Calculated properties

crystal & symmetry & system & experiment & functional & remark & surface energy γ [J m-2] \\
\hline
Ni-Sn compound Ni$_{3}$Sn$_{4}$ & C2/m, no. 12 & (110)-oriented surface, 11.6 Å thick film & - & DFT (PBE) & - & 1.02 \\
LuNi$_{4}$As$_{2}$ (lutetium nickel arsenide) & P4$_{2}$/mnm, no. 136 & (001)-oriented surface, 9.3 Å thick film & - & DFT (PBEsol) & - & 1.82 \\
PbHgS$_{2}$ (lead mercury sulfide) & R3m, no. 160 & (11-20)-oriented surface, 4.1 Å thick film & - & DFT (r2SCAN) & - & 0.15 \\
TiWO$_{4}$ (titanium tungsten oxide) & I-4m2, no. 119 & (100)-oriented surface, 7.8 Å thick film & - & AM05 & doubtful: it includes the strain energy of another functional's geometry & 0.95 \\
(0001)-oriented hcp Ru surface & - & 8.6 Å thick film & - & PET-MAD-S 1.6 (machine-learned potential) & - & 2.75 \\
FeB4 & Pnnm & (010) surface, 7.9 Å film & - & DFT (LDA) & doubtful: it includes the strain energy of another functional's geometry & 4.18 \\
Pb5S3Se2 & R-3m & (11-20) surface, 4.2 Å film & - & DFT (r2SCAN) & doubtful: it includes the strain energy of another functional's geometry & 0.23 \\
KAlMo$_{2}$O$_{8}$ (potassium aluminum molybdenum oxide) & P-3m1, no. 164 & (10-10)-oriented surface, 9.7 Å thick film & - & DFT (LDA) & doubtful: it includes the strain energy of another functional's geometry & 2.16 \\
(10-10)-oriented NiAs-type TiS surface & - & 11.1 Å thick film & - & DFT (PBEsol) & - & 1.30 \\
(10-10)-oriented C1 N2 Nb1 Ti2 surface & P-3m1, no. 164 & 7.9 Å thick film & - & DFT (PBE) & - & 2.50 \\
SrCaSTe & R3m & (11-20) surface, 6.6 Å film & - & SevenNet-0 (machine-learned potential) & - & 0.61 \\
(11-20)-oriented As2 In3 P1 surface & P3m1, no. 156 & 4.2 Å thick film & - & DFT (r2SCAN) & doubtful: it includes the strain energy of another functional's geometry & 0.50 \\
HfSnS$_{4}$ (hafnium tin sulfide) & Imma, no. 74 & (110)-oriented surface, 7.8 Å thick film & - & MACE-MPA-0 (machine-learned potential) & - & 0.40 \\
LaNi$_{2}$Si (lanthanum nickel silicide) & R-3m, no. 166 & (11-20)-oriented surface, 4.0 Å thick film & - & DFT (PBEsol) & - & 1.65 \\
(11-20)-oriented As2 Mg1 Si1 surface & P3m1, no. 156 & 8.0 Å thick film & - & DFT (PBEsol) & - & 0.33 \\
(100)-oriented Ga1 P1 Se4 surface & I-4, no. 82 & 12.0 Å thick film & - & revPBE & doubtful: it includes the strain energy of another functional's geometry & 0.27 \\
TiO2 & Pnma & (001) surface, 18.1 Å film & TiO2 (rutile, P42/mnm): mean surface energy 2.2 J/m² (anhydrous surface) & PET-MAD-S 1.6 (machine-learned potential) & - & 0.84 \\
Fe-Co-Pt compound FeCo$_{2}$Pt & C2/m, no. 12 & (010)-oriented surface, 3.9 Å thick film & - & EAM (force field) & - & 2.63 \\
BaSrZr$_{2}$O$_{6}$ (barium strontium zirconium oxide) & I-42m, no. 121 & (100)-oriented surface, 11.8 Å thick film & - & PET-OMAD-S (machine-learned potential) & - & 1.15 \\
WC-type NbN & P-6m2 & (11-20) surface, 4.4 Å film & - & DFT (PBEsol) & - & 3.25 \\
HfTiO4 & C2/m & (001) surface, 12.9 Å film & - & DFT (r2SCAN) & - & 0.68 \\
potarite (PdHg) & - & (110)-oriented surface, 6.3 Å thick film & - & DFT (PBE) & doubtful: it includes the strain energy of another functional's geometry & 0.60 \\
CdHgZnTe$_{3}$ (cadmium mercury zinc telluride) & Imm2, no. 44 & (010)-oriented surface, 6.9 Å thick film & - & DFT (PBE) & - & 0.19 \\
ferroelectric LiNbO3 & R3c & (11-20) surface, 10.3 Å film & - & SevenNet-0 (machine-learned potential) & - & 0.90 \\
Pd & Fm-3m & (111) surface, 13.4 Å film & Pd (fcc, Fm-3m): mean surface energy 2.1 J/m² & RPBE & doubtful: it includes the strain energy of another functional's geometry & 1.07 \\
GaAl3N4 & P3m1 & (11-20) surface, 7.8 Å film & - & PET-OMat-S (machine-learned potential) & - & 2.10 \\
(010)-oriented Cd3 S1 Se1 Te1 surface & Imm2, no. 44 & 6.6 Å thick film & - & PET-MAD-S 1.6 (machine-learned potential) & - & 0.38 \\
PdNiGeSi & Pmc21 & (010) surface, 17.7 Å film & - & DFT (PBE) & doubtful: it includes the strain energy of another functional's geometry & 1.38 \\
(110)-oriented rock-salt NaBr surface & Fm-3m, no. 225 & 12.6 Å thick film & NaBr (Fm-3m): surface energy 0.178 J/m² ((001) face, extrapolated to 0 K, cleavage or contact angle) & DFT (PBE) & doubtful: it includes the strain energy of another functional's geometry & 0.25 \\
W$_{2}$MoSi$_{6}$ (tungsten molybdenum silicide) & C222, no. 21 & (001)-oriented surface, 6.6 Å thick film & - & PET-OMat-S (machine-learned potential) & - & 1.81 \\
(010)-oriented Bi2 S3 Sb2 Te3 surface & Cm, no. 8 & 8.3 Å thick film & - & DFT (PBE) & doubtful: it includes the strain energy of another functional's geometry & 0.31 \\
AuInSe$_{2}$ (gold indium selenide) & R3m, no. 160 & (11-20)-oriented surface, 6.5 Å thick film & - & DFT (PBE) & doubtful: it includes the strain energy of another functional's geometry & 0.17 \\